Relaxed structures from a DFT study of Be on Si's site at the Si core of the basal 90° Shockley partial in SiC (P63mc)

They can include metastable forms and reference structures, such as a clean host or a free molecule. Learned potentials proposed many of the starting structures, and made any amorphous part.

The defect in the dipole's cell (BeC448Si447), relaxed in r2SCAN:
896
Lattice="19.5527 -20.1928 -1.5565 17.7566 20.1928 1.5522 0 0 12.3107" pbc="T T T"
Si 8.974 -2.386 -0.185
C 8.889 -5.503 -0.064
C 17.57 -17.964 -0.021
Si 19.363 -17.343 -0.014
C 19.452 -15.45 -0.014
Si 15.937 -14.792 -0.017
Si 21.241 -14.826 -0.014
C 15.971 -12.901 -0.015
C 21.283 -12.923 -0.014
Si 14.208 -12.269 -0.016
Si 19.512 -12.289 -0.013
Si 24.853 -12.313 -0.02
C 14.206 -10.396 -0.014
C 19.521 -10.396 -0.011
C 24.865 -10.402 -0.013
Si 12.43 -9.787 -0.016
Si 17.743 -9.765 -0.011
Si 23.083 -9.76 -0.011
Si 28.432 -9.762 -0.015
C 12.412 -7.913 -0.02
C 17.721 -7.872 -0.009
C 23.074 -7.85 -0.006
C 28.439 -7.833 -0.008
Si 8.883 -7.352 -0.036
Si 14.172 -7.28 -0.012
Si 19.49 -7.242 -0.007
Si 24.856 -7.206 -0.006
Si 30.228 -7.199 -0.015
C 14.131 -5.403 -0.007
C 19.438 -5.352 -0.002
C 24.826 -5.297 0.001
C 30.247 -5.276 -0.018
Si 10.644 -4.886 -0.019
Si 5.406 -4.813 -0.022
Si 15.876 -4.748 -0.003
Si 21.203 -4.711 -0.002
Si 32.066 -4.679 -0.014
Si 26.616 -4.629 0.022
C 10.653 -3.055 -0.007
C 5.487 -2.926 -0.02
C 15.777 -2.856 0.006
C 21.093 -2.815 0.001
C 32.137 -2.77 -0.021
Si 13.991 -2.253 0.007
Si 3.785 -2.239 0.008
Si 19.274 -2.202 0.004
Si 24.686 -2.144 0.026
Si 30.339 -2.093 -0.037
C 13.791 -0.366 0.031
C 19.075 -0.316 0.009
C 24.408 -0.256 0.024
C 35.997 -0.302 -0.011
C 26.556 -2.711 0.071
C 4.05 -0.346 0.068
Si 5.929 0.242 0.121
Si 11.995 0.229 0.073
Be 27.472 0.603 0.075
Si 9.407 0.204 1.202
C 8.07 -3.028 1.362
C 8.97 2.095 1.413
C 20.226 -17.981 1.527
Si 22.036 -17.364 1.533
C 22.118 -15.468 1.527
C 16.802 -15.432 1.521
Si 23.919 -14.853 1.52
Si 18.581 -14.809 1.523
C 13.328 -12.876 1.524
C 18.622 -12.913 1.525
C 23.953 -12.942 1.521
Si 16.857 -12.28 1.524
Si 22.178 -12.298 1.525
C 11.55 -10.407 1.524
C 16.86 -10.396 1.526
C 22.19 -10.398 1.528
C 27.539 -10.411 1.523
Si 9.774 -9.806 1.521
Si 15.085 -9.773 1.526
Si 20.408 -9.764 1.528
Si 25.759 -9.758 1.526
C 9.765 -7.941 1.51
C 15.064 -7.89 1.526
C 20.39 -7.864 1.532
C 25.759 -7.837 1.532
Si 11.53 -7.323 1.525
Si 16.825 -7.255 1.53
Si 22.166 -7.231 1.533
Si 27.545 -7.19 1.535
C 6.255 -5.456 1.514
C 11.509 -5.462 1.53
C 16.774 -5.37 1.535
C 22.118 -5.336 1.538
C 27.544 -5.271 1.546
Si 8.028 -4.877 1.456
Si 13.242 -4.785 1.531
Si 18.528 -4.727 1.537
Si 23.892 -4.687 1.539
Si 29.357 -4.633 1.529
C 2.883 -2.871 1.539
C 13.169 -2.895 1.545
C 18.417 -2.834 1.542
C 23.784 -2.789 1.545
C 29.396 -2.715 1.524
Si 6.37 -2.359 1.525
Si 11.397 -2.31 1.528
Si 16.615 -2.217 1.547
Si 21.95 -2.186 1.543
Si 33.095 -2.166 1.519
C 1.337 -0.317 1.546
C 21.728 -0.299 1.542
C 33.332 -0.275 1.488
Si 19.915 0.326 1.547
Si 35.142 0.339 1.516
Si 25.106 0.493 1.55
Si 29.802 0.458 1.48
C 3.35 2.193 1.548
C 19.746 2.217 1.549
C 30.062 2.321 1.541
Si 5.18 2.795 1.543
Si 10.756 2.757 1.516
Si 21.49 2.863 1.549
Si 31.845 2.904 1.531
C 5.248 4.695 1.534
C 10.691 4.66 1.532
C 16.075 4.712 1.545
C 21.409 4.745 1.548
C 31.919 4.788 1.535
Si 7.057 5.306 1.508
Si 12.473 5.316 1.541
Si 17.845 5.354 1.546
Si 23.162 5.393 1.55
Si 28.432 5.46 1.536
C 7.078 7.228 1.527
C 12.446 7.227 1.541
C 17.802 7.249 1.545
C 23.126 7.274 1.546
C 28.429 7.326 1.538
Si 10.656 7.854 1.538
Si 16.016 7.87 1.544
Si 21.348 7.883 1.545
Si 26.655 7.916 1.543
C 10.658 9.772 1.542
C 16.007 9.765 1.544
C 21.332 9.762 1.542
C 26.645 9.777 1.536
Si 14.229 10.404 1.544
Si 19.56 10.395 1.543
Si 24.869 10.382 1.538
C 14.248 12.312 1.546
C 19.571 12.286 1.543
C 24.866 12.25 1.534
Si 16.037 12.932 1.545
Si 21.346 12.898 1.541
C 16.089 14.827 1.547
C 21.386 14.78 1.541
Si 17.885 15.451 1.547
Si 16.244 17.996 1.548
Si 27.571 -2.063 1.584
C 11.158 -0.42 1.594
C 16.402 -0.331 1.564
Si 3.147 0.301 1.564
Si 14.578 0.285 1.587
C 14.391 2.178 1.553
C 24.987 2.316 1.563
Si 16.163 2.821 1.55
Si 26.737 2.951 1.56
C 26.678 4.825 1.561
C 17.995 17.347 1.552
C 27.79 -0.181 1.694
C 6.744 -0.523 1.757
C 8.277 -0.527 2.471
Si 8.807 -2.357 2.905
Si 8.882 -7.339 3.044
C 8.878 -5.479 3.019
Si 10.617 -4.83 3.05
C 30.726 -0.232 2.958
Si 32.509 0.37 3.021
Si 7.943 2.718 2.971
C 7.956 4.641 3.026
C 17.565 -17.964 3.055
Si 19.359 -17.342 3.062
C 19.449 -15.449 3.062
Si 15.948 -14.781 3.062
Si 21.239 -14.825 3.063
C 15.977 -12.895 3.064
C 21.281 -12.923 3.063
Si 14.21 -12.273 3.064
Si 19.51 -12.289 3.064
Si 24.855 -12.315 3.058
C 14.208 -10.4 3.065
C 19.52 -10.397 3.067
C 24.866 -10.403 3.065
Si 12.433 -9.792 3.062
Si 17.742 -9.766 3.066
Si 23.083 -9.761 3.067
Si 28.432 -9.761 3.064
C 12.419 -7.923 3.058
C 17.72 -7.873 3.069
C 23.074 -7.851 3.071
C 28.438 -7.832 3.074
Si 14.174 -7.281 3.063
Si 19.489 -7.243 3.071
Si 24.855 -7.207 3.072
Si 30.228 -7.199 3.071
C 14.134 -5.404 3.066
C 19.435 -5.353 3.076
C 24.825 -5.299 3.077
C 30.248 -5.276 3.076
Si 5.407 -4.819 3.063
Si 15.875 -4.745 3.074
Si 21.2 -4.713 3.077
Si 32.072 -4.687 3.069
Si 26.612 -4.629 3.079
C 5.493 -2.941 3.072
C 10.575 -2.935 3.058
C 15.774 -2.852 3.083
C 21.086 -2.818 3.081
C 32.151 -2.788 3.068
C 26.548 -2.704 3.086
Si 3.781 -2.249 3.078
Si 13.983 -2.247 3.089
Si 19.27 -2.202 3.082
Si 24.676 -2.154 3.072
Si 30.37 -2.101 3.052
C 3.969 -0.351 3.107
C 13.706 -0.365 3.144
C 19.063 -0.316 3.08
C 24.407 -0.265 3.063
C 35.987 -0.301 3.065
Si 5.763 0.239 3.145
Si 0.494 0.321 3.087
Si 17.259 0.311 3.091
Si 22.549 0.357 3.076
C 6.068 2.13 3.066
C 11.668 2.12 3.088
C 17.082 2.204 3.086
C 22.38 2.241 3.088
C 32.693 2.259 3.062
Si 13.46 2.782 3.092
Si 18.838 2.842 3.084
Si 24.108 2.91 3.113
Si 34.474 2.871 3.067
Si 29.277 3.015 3.091
C 13.382 4.681 3.082
C 18.75 4.728 3.084
C 24.049 4.78 3.093
C 29.303 4.863 3.078
Si 9.761 5.278 3.066
Si 15.162 5.335 3.085
Si 20.51 5.371 3.085
Si 25.799 5.434 3.093
Si 31.072 5.444 3.075
C 9.759 7.207 3.075
C 15.125 7.239 3.083
C 20.468 7.259 3.083
C 25.776 7.304 3.084
Si 7.978 7.861 3.069
Si 13.335 7.861 3.082
Si 18.687 7.877 3.083
Si 24.001 7.899 3.082
Si 29.312 7.922 3.077
C 13.332 9.769 3.083
C 18.674 9.764 3.082
C 23.986 9.767 3.078
Si 11.552 10.421 3.081
Si 16.899 10.4 3.082
Si 22.213 10.388 3.08
C 11.564 12.347 3.084
C 16.917 12.298 3.083
C 22.217 12.269 3.079
Si 18.698 12.918 3.082
Si 23.99 12.868 3.072
Si 13.361 12.957 3.082
C 18.749 14.808 3.084
C 13.401 14.859 3.082
Si 20.535 15.427 3.083
Si 15.212 15.472 3.084
C 15.311 17.371 3.083
Si 18.904 17.979 3.091
Si 11.825 0.22 3.189
C 27.538 2.393 3.155
Si 27.821 0.573 3.443
Si 8.339 0.213 4.293
C 8.056 -3.006 4.496
Si 29.931 0.542 4.46
C 8.797 2.081 4.503
C 20.225 -17.979 4.6
Si 22.033 -17.361 4.606
C 22.117 -15.466 4.601
C 16.803 -15.433 4.6
Si 23.918 -14.852 4.595
Si 18.582 -14.81 4.603
C 13.324 -12.885 4.603
C 18.623 -12.913 4.604
C 23.953 -12.941 4.597
Si 16.857 -12.28 4.604
Si 22.178 -12.298 4.602
C 11.551 -10.406 4.6
C 16.86 -10.396 4.605
C 22.19 -10.397 4.605
C 27.539 -10.412 4.6
Si 9.774 -9.806 4.596
Si 15.085 -9.771 4.603
Si 20.408 -9.763 4.606
Si 25.76 -9.758 4.604
C 9.766 -7.943 4.582
C 15.063 -7.888 4.604
C 20.391 -7.862 4.61
C 25.758 -7.835 4.611
Si 11.529 -7.32 4.588
Si 16.824 -7.255 4.608
Si 22.168 -7.228 4.611
Si 27.541 -7.182 4.614
C 6.255 -5.462 4.596
C 11.508 -5.456 4.582
C 16.773 -5.369 4.613
C 22.122 -5.331 4.616
C 27.528 -5.249 4.626
Si 8.019 -4.867 4.555
Si 13.249 -4.796 4.605
Si 18.528 -4.727 4.616
Si 23.899 -4.681 4.618
Si 29.329 -4.603 4.607
C 2.885 -2.865 4.618
C 13.184 -2.916 4.617
C 18.417 -2.833 4.621
C 23.802 -2.779 4.621
C 29.32 -2.629 4.6
Si 11.416 -2.363 4.628
Si 6.374 -2.299 4.608
Si 16.616 -2.216 4.623
Si 21.95 -2.181 4.619
Si 33.107 -2.171 4.597
C 1.351 -0.318 4.635
C 16.416 -0.33 4.63
C 21.699 -0.298 4.602
C 33.324 -0.277 4.577
Si 14.604 0.287 4.644
Si 19.899 0.326 4.615
Si 35.136 0.339 4.6
C 3.364 2.187 4.631
C 14.406 2.18 4.626
C 19.734 2.218 4.622
C 24.969 2.277 4.649
C 30.136 2.39 4.611
Si 10.687 2.684 4.6
Si 5.2 2.78 4.626
Si 16.171 2.824 4.625
Si 21.477 2.863 4.625
Si 31.885 2.938 4.609
C 10.658 4.619 4.611
C 5.255 4.685 4.614
C 16.079 4.713 4.623
C 21.404 4.747 4.623
C 26.666 4.838 4.646
C 31.939 4.811 4.612
Si 7.064 5.292 4.588
Si 12.456 5.295 4.618
Si 17.848 5.355 4.623
Si 23.153 5.407 4.624
Si 28.429 5.454 4.626
C 7.08 7.22 4.604
C 12.438 7.216 4.619
C 17.804 7.25 4.622
C 23.122 7.283 4.62
C 28.428 7.321 4.619
Si 10.654 7.854 4.615
Si 16.017 7.871 4.621
Si 21.345 7.886 4.621
Si 26.654 7.914 4.621
C 10.657 9.773 4.618
C 16.008 9.766 4.621
C 21.33 9.764 4.619
C 26.644 9.775 4.613
Si 14.229 10.407 4.62
Si 19.559 10.395 4.621
Si 24.87 10.384 4.615
C 14.248 12.315 4.62
C 19.57 12.286 4.621
C 24.867 12.255 4.611
Si 16.037 12.933 4.621
Si 21.345 12.897 4.619
C 16.088 14.828 4.621
C 21.386 14.778 4.62
Si 17.885 15.452 4.623
C 17.993 17.351 4.628
Si 16.24 17.997 4.623
Si 27.369 -2.068 4.672
C 6.592 -0.403 4.687
Si 3.174 0.297 4.663
Si 25.117 0.38 4.652
Si 26.677 2.981 4.675
C 11.029 -0.533 4.838
C 26.88 -0.235 4.815
C 9.485 -0.554 5.513
Si 8.974 -2.386 5.97
C 17.576 -17.964 6.133
Si 19.367 -17.342 6.14
C 19.454 -15.449 6.141
Si 15.94 -14.793 6.139
Si 21.242 -14.825 6.141
C 15.971 -12.902 6.141
C 21.283 -12.923 6.141
Si 14.207 -12.271 6.14
Si 19.512 -12.289 6.142
Si 24.853 -12.313 6.136
C 14.206 -10.397 6.14
C 19.521 -10.396 6.144
C 24.865 -10.402 6.142
Si 12.43 -9.786 6.139
Si 17.743 -9.764 6.144
Si 23.083 -9.759 6.145
Si 28.433 -9.763 6.139
C 12.412 -7.912 6.135
C 17.721 -7.872 6.146
C 23.074 -7.849 6.149
C 28.44 -7.835 6.146
Si 8.883 -7.352 6.119
Si 14.172 -7.28 6.143
Si 19.49 -7.242 6.149
Si 30.231 -7.206 6.136
C 8.889 -5.503 6.092
C 14.131 -5.403 6.148
C 30.255 -5.289 6.13
Si 10.644 -4.886 6.137
Si 5.406 -4.813 6.133
Si 32.074 -4.688 6.139
C 10.653 -3.055 6.148
C 5.487 -2.926 6.135
C 32.153 -2.783 6.131
Si 30.365 -2.107 6.118
C 24.232 -0.27 6.14
C 35.994 -0.302 6.135
C 30.635 -0.216 6.056
Si 32.483 0.374 6.108
C 11.695 2.121 6.144
C 32.696 2.258 6.144
Si 7.954 2.721 6.09
Si 34.477 2.869 6.15
C 7.959 4.644 6.125
Si 9.761 5.282 6.145
Si 7.978 7.861 6.146
Si 24.857 -7.204 6.151
C 19.436 -5.351 6.154
C 24.827 -5.292 6.16
Si 15.876 -4.747 6.153
Si 21.201 -4.709 6.156
Si 26.615 -4.624 6.188
C 15.779 -2.855 6.163
C 21.088 -2.813 6.16
C 26.559 -2.69 6.247
Si 13.992 -2.253 6.163
Si 3.785 -2.239 6.163
Si 19.27 -2.199 6.161
Si 24.643 -2.125 6.186
C 13.793 -0.365 6.188
C 4.049 -0.346 6.223
C 19.066 -0.313 6.166
Si 11.996 0.229 6.229
Si 0.487 0.322 6.159
Si 17.251 0.311 6.175
Si 22.495 0.348 6.155
C 6.098 2.139 6.182
C 17.079 2.203 6.168
C 22.354 2.243 6.162
C 27.518 2.358 6.221
Si 13.473 2.794 6.156
Si 18.836 2.84 6.166
Si 24.073 2.933 6.165
Si 29.27 2.951 6.168
C 13.388 4.688 6.158
C 18.75 4.727 6.163
C 24.034 4.801 6.159
C 29.296 4.824 6.161
Si 15.166 5.338 6.16
Si 20.51 5.37 6.164
Si 25.787 5.447 6.176
Si 31.065 5.429 6.154
C 9.76 7.21 6.152
C 15.127 7.24 6.16
C 20.469 7.259 6.161
C 25.772 7.313 6.163
Si 13.337 7.86 6.157
Si 18.688 7.877 6.161
Si 23.997 7.902 6.161
Si 29.312 7.925 6.155
C 13.334 9.766 6.157
C 18.673 9.764 6.16
C 23.984 9.769 6.155
Si 11.554 10.416 6.157
Si 16.899 10.4 6.16
Si 22.212 10.389 6.158
C 11.57 12.336 6.159
C 16.916 12.299 6.16
C 22.216 12.269 6.157
Si 18.698 12.919 6.16
Si 23.99 12.865 6.151
Si 13.364 12.952 6.16
C 18.749 14.81 6.161
C 13.408 14.853 6.16
Si 20.535 15.43 6.161
Si 15.215 15.469 6.161
C 15.318 17.369 6.161
Si 18.905 17.98 6.17
Si 5.929 0.242 6.276
Si 27.172 0.542 6.527
Si 9.408 0.204 7.358
C 8.07 -3.027 7.517
Si 8.028 -4.877 7.612
C 33.352 -0.279 7.641
Si 25.09 0.534 7.587
C 8.971 2.095 7.568
C 20.226 -17.98 7.684
Si 22.036 -17.364 7.689
C 22.118 -15.468 7.682
C 16.807 -15.43 7.676
Si 23.919 -14.853 7.676
Si 18.584 -14.808 7.678
C 13.329 -12.876 7.678
C 18.624 -12.912 7.68
C 23.953 -12.942 7.676
Si 16.858 -12.279 7.679
Si 22.178 -12.298 7.68
C 11.551 -10.405 7.678
C 16.861 -10.395 7.681
C 22.19 -10.397 7.683
C 27.54 -10.412 7.678
Si 9.774 -9.805 7.677
Si 15.085 -9.773 7.68
Si 20.408 -9.763 7.684
Si 25.76 -9.758 7.682
C 9.765 -7.94 7.665
C 15.064 -7.89 7.681
C 20.391 -7.863 7.687
C 25.761 -7.836 7.688
Si 11.53 -7.322 7.68
Si 16.825 -7.255 7.685
Si 22.167 -7.228 7.689
Si 27.548 -7.192 7.69
C 6.255 -5.456 7.67
C 11.509 -5.461 7.685
C 16.774 -5.369 7.691
C 22.118 -5.333 7.694
C 27.555 -5.274 7.7
Si 13.242 -4.785 7.687
Si 18.529 -4.726 7.694
Si 23.892 -4.68 7.699
Si 29.38 -4.657 7.685
C 2.882 -2.871 7.694
C 13.17 -2.894 7.7
C 18.419 -2.831 7.701
C 23.777 -2.785 7.709
C 29.451 -2.762 7.681
Si 6.37 -2.358 7.68
Si 11.397 -2.31 7.683
Si 16.616 -2.216 7.705
Si 21.945 -2.177 7.704
Si 33.108 -2.172 7.674
C 11.159 -0.42 7.75
C 1.333 -0.317 7.7
C 16.406 -0.33 7.725
C 21.702 -0.294 7.711
Si 3.145 0.302 7.719
Si 14.58 0.285 7.745
Si 19.907 0.327 7.711
Si 35.152 0.338 7.67
Si 29.927 0.395 7.66
C 3.349 2.193 7.703
C 14.392 2.178 7.71
C 19.736 2.219 7.706
C 30.088 2.29 7.699
C 24.918 2.387 7.712
Si 5.18 2.795 7.698
Si 10.757 2.757 7.672
Si 16.165 2.821 7.707
Si 21.48 2.863 7.706
Si 31.859 2.897 7.688
C 5.248 4.695 7.689
C 10.691 4.659 7.687
C 16.076 4.711 7.702
C 21.404 4.747 7.705
C 31.923 4.784 7.691
C 26.668 4.854 7.72
Si 7.057 5.306 7.663
Si 12.474 5.316 7.696
Si 17.847 5.354 7.702
Si 23.154 5.403 7.709
Si 28.429 5.464 7.696
C 7.078 7.228 7.682
C 12.446 7.226 7.697
C 17.803 7.249 7.7
C 23.123 7.282 7.702
C 28.428 7.328 7.692
Si 10.656 7.854 7.693
Si 16.017 7.87 7.7
Si 21.346 7.886 7.701
Si 26.653 7.92 7.699
C 10.659 9.772 7.696
C 16.008 9.765 7.699
C 21.33 9.764 7.698
C 26.645 9.78 7.691
Si 14.229 10.404 7.698
Si 19.559 10.396 7.698
Si 24.868 10.383 7.694
C 14.248 12.311 7.699
C 19.57 12.287 7.698
C 24.865 12.251 7.689
Si 16.037 12.931 7.699
Si 21.346 12.898 7.696
C 16.089 14.826 7.7
C 21.386 14.781 7.696
Si 17.885 15.451 7.701
C 17.995 17.347 7.705
Si 16.244 17.996 7.7
Si 27.659 -2.095 7.758
Si 26.669 2.999 7.751
C 6.743 -0.523 7.912
C 28.168 -0.243 7.863
C 8.277 -0.527 8.626
Si 8.807 -2.357 9.061
Si 7.942 2.718 9.127
C 17.568 -17.963 9.215
Si 19.361 -17.341 9.22
C 19.451 -15.448 9.219
Si 15.952 -14.777 9.215
Si 21.24 -14.824 9.219
C 15.979 -12.893 9.218
C 21.282 -12.922 9.219
Si 14.211 -12.271 9.218
Si 19.511 -12.288 9.22
Si 24.855 -12.315 9.213
C 14.208 -10.398 9.219
C 19.52 -10.396 9.222
C 24.866 -10.403 9.22
Si 12.433 -9.791 9.217
Si 17.742 -9.766 9.221
Si 23.084 -9.76 9.222
Si 28.433 -9.762 9.219
C 12.419 -7.923 9.214
C 17.72 -7.873 9.224
C 23.075 -7.849 9.226
C 28.441 -7.835 9.229
Si 8.882 -7.339 9.2
Si 14.174 -7.281 9.219
Si 19.49 -7.242 9.227
Si 24.858 -7.204 9.227
Si 30.232 -7.206 9.229
C 8.877 -5.478 9.175
C 14.134 -5.404 9.221
C 19.437 -5.352 9.232
C 24.831 -5.294 9.231
C 30.258 -5.29 9.236
Si 5.406 -4.818 9.219
Si 10.617 -4.83 9.205
Si 15.875 -4.745 9.23
Si 21.202 -4.709 9.235
Si 32.081 -4.695 9.226
Si 26.621 -4.624 9.229
C 5.492 -2.94 9.227
C 10.575 -2.935 9.213
C 15.774 -2.852 9.239
C 21.089 -2.815 9.244
C 32.176 -2.801 9.227
C 26.574 -2.7 9.228
Si 3.78 -2.248 9.233
Si 13.983 -2.247 9.245
Si 19.273 -2.201 9.243
Si 24.696 -2.119 9.213
Si 30.405 -2.112 9.218
C 35.987 -0.3 9.225
C 24.425 -0.235 9.19
C 30.819 -0.25 9.152
Si 0.493 0.321 9.244
Si 22.586 0.358 9.224
Si 32.557 0.364 9.195
C 6.067 2.13 9.221
C 11.668 2.12 9.243
C 17.084 2.204 9.246
C 22.37 2.244 9.247
C 32.712 2.259 9.22
Si 13.46 2.782 9.248
Si 18.84 2.841 9.245
Si 34.484 2.873 9.223
Si 29.28 3.005 9.231
C 7.955 4.641 9.181
C 13.383 4.681 9.238
C 18.751 4.728 9.242
C 29.305 4.859 9.226
Si 9.761 5.278 9.221
Si 15.163 5.335 9.241
Si 20.511 5.37 9.244
Si 31.073 5.442 9.229
C 9.76 7.207 9.231
C 15.126 7.238 9.239
C 20.469 7.259 9.24
C 25.773 7.316 9.24
Si 7.978 7.861 9.225
Si 13.336 7.861 9.238
Si 18.688 7.877 9.239
Si 23.998 7.902 9.241
Si 29.313 7.925 9.232
C 13.333 9.768 9.238
C 18.673 9.764 9.237
C 23.983 9.769 9.235
Si 11.553 10.419 9.236
Si 16.899 10.4 9.238
Si 22.212 10.39 9.236
C 11.566 12.343 9.238
C 16.916 12.298 9.238
C 22.216 12.27 9.234
Si 18.697 12.918 9.238
Si 23.989 12.868 9.228
Si 13.363 12.953 9.237
C 18.748 14.808 9.239
C 13.406 14.853 9.236
Si 20.534 15.427 9.238
Si 15.215 15.469 9.239
C 15.32 17.367 9.238
Si 18.902 17.979 9.246
C 3.967 -0.35 9.262
C 13.707 -0.365 9.3
C 19.073 -0.315 9.251
Si 5.763 0.239 9.3
Si 11.825 0.22 9.345
Si 17.265 0.311 9.255
C 27.534 2.385 9.28
Si 24.088 2.929 9.264
C 24.039 4.8 9.257
Si 25.79 5.45 9.257
Si 27.874 0.566 9.558
Si 8.339 0.213 10.448
Si 29.961 0.562 10.594
C 9.766 -7.943 10.738
Si 11.528 -7.32 10.744
C 11.507 -5.456 10.738
Si 8.019 -4.867 10.711
C 8.056 -3.006 10.651
C 29.329 -2.633 10.748
C 8.797 2.081 10.658
Si 7.064 5.292 10.743
C 20.225 -17.979 10.758
Si 22.033 -17.361 10.763
C 22.117 -15.466 10.757
C 16.802 -15.432 10.756
Si 23.918 -14.852 10.751
Si 18.582 -14.809 10.758
C 13.328 -12.878 10.757
C 18.623 -12.913 10.759
C 23.953 -12.941 10.752
Si 16.857 -12.279 10.759
Si 22.178 -12.298 10.757
C 11.551 -10.406 10.756
C 16.86 -10.395 10.761
C 22.19 -10.397 10.76
C 27.539 -10.412 10.755
Si 9.774 -9.806 10.752
Si 15.085 -9.771 10.759
Si 20.409 -9.762 10.761
Si 25.76 -9.758 10.759
C 15.063 -7.887 10.759
C 20.393 -7.861 10.765
C 25.759 -7.835 10.765
Si 16.824 -7.255 10.763
Si 22.17 -7.226 10.766
Si 27.543 -7.183 10.767
C 6.255 -5.462 10.751
C 16.773 -5.37 10.768
C 22.127 -5.327 10.771
C 27.532 -5.253 10.776
Si 13.248 -4.796 10.761
Si 18.528 -4.727 10.771
Si 23.906 -4.673 10.77
Si 29.332 -4.601 10.759
C 2.885 -2.865 10.774
C 13.183 -2.916 10.772
C 18.416 -2.834 10.778
C 23.822 -2.764 10.774
Si 11.416 -2.363 10.783
Si 6.374 -2.299 10.763
Si 16.616 -2.218 10.779
Si 21.97 -2.18 10.776
Si 33.111 -2.17 10.76
Si 27.379 -2.044 10.817
C 6.592 -0.403 10.842
C 1.351 -0.317 10.792
C 16.416 -0.331 10.788
C 21.761 -0.295 10.777
C 33.337 -0.277 10.76
Si 3.173 0.297 10.819
Si 14.604 0.287 10.801
Si 19.929 0.327 10.783
Si 35.143 0.34 10.769
Si 25.219 0.392 10.768
C 3.364 2.187 10.787
C 14.407 2.18 10.783
C 19.743 2.217 10.785
C 24.986 2.283 10.783
C 30.149 2.407 10.757
Si 10.687 2.684 10.755
Si 5.2 2.78 10.782
Si 16.172 2.824 10.782
Si 21.487 2.86 10.784
Si 31.892 2.947 10.758
Si 26.701 2.975 10.825
C 10.658 4.619 10.766
C 5.255 4.685 10.77
C 16.079 4.713 10.779
C 21.407 4.745 10.784
C 26.671 4.843 10.788
C 31.945 4.818 10.765
Si 12.456 5.295 10.773
Si 17.848 5.355 10.78
Si 23.156 5.406 10.789
Si 28.431 5.458 10.774
C 7.081 7.22 10.76
C 12.438 7.215 10.774
C 17.804 7.25 10.778
C 23.122 7.283 10.782
C 28.43 7.326 10.771
Si 10.654 7.854 10.77
Si 16.017 7.871 10.777
Si 21.346 7.886 10.779
Si 26.655 7.916 10.777
C 10.658 9.772 10.774
C 16.008 9.766 10.776
C 21.33 9.764 10.775
C 26.644 9.777 10.769
Si 14.229 10.406 10.776
Si 19.559 10.395 10.776
Si 24.87 10.385 10.771
C 14.248 12.314 10.777
C 19.57 12.286 10.776
C 24.867 12.255 10.766
Si 16.037 12.932 10.777
Si 21.345 12.897 10.774
C 16.089 14.827 10.778
C 21.385 14.779 10.775
Si 17.885 15.452 10.779
C 17.994 17.35 10.785
Si 16.242 17.996 10.781
C 26.939 -0.239 10.894
C 11.028 -0.533 10.993
C 9.484 -0.554 11.669
C 30.574 -0.196 12.226
Si 7.954 2.722 12.246
Si 0.489 0.323 12.318
Si 17.255 0.31 12.328
Si 22.57 0.358 12.326
Si 32.461 0.383 12.275
C 6.098 2.139 12.338
C 11.694 2.121 12.299
C 17.082 2.203 12.324
C 22.386 2.242 12.325
C 32.687 2.264 12.302
C 27.546 2.355 12.333
Si 13.472 2.794 12.311
Si 18.84 2.839 12.322
Si 24.116 2.908 12.309
Si 34.473 2.87 12.306
Si 29.258 2.974 12.3
C 7.959 4.644 12.281
C 13.387 4.688 12.313
C 18.751 4.727 12.32
C 24.051 4.78 12.324
C 29.305 4.844 12.309
Si 9.761 5.282 12.3
Si 15.165 5.338 12.315
Si 20.511 5.369 12.32
Si 25.802 5.436 12.329
Si 31.068 5.438 12.305
C 9.76 7.21 12.308
C 15.127 7.24 12.315
C 20.468 7.258 12.318
C 25.776 7.306 12.319
Si 7.978 7.861 12.302
Si 13.336 7.86 12.312
Si 18.687 7.877 12.317
Si 24.001 7.899 12.318
Si 29.313 7.924 12.309
C 13.334 9.766 12.313
C 18.674 9.764 12.316
C 23.986 9.767 12.312
Si 11.554 10.416 12.315
Si 16.899 10.4 12.316
Si 22.213 10.388 12.313
C 11.57 12.336 12.319
C 16.916 12.299 12.316
C 22.217 12.268 12.312
Si 18.698 12.918 12.316
Si 23.99 12.865 12.307
Si 13.364 12.952 12.319
C 18.749 14.809 12.317
C 13.408 14.853 12.322
Si 20.535 15.43 12.317
Si 15.216 15.469 12.319
C 15.321 17.368 12.321
Si 18.905 17.98 12.327
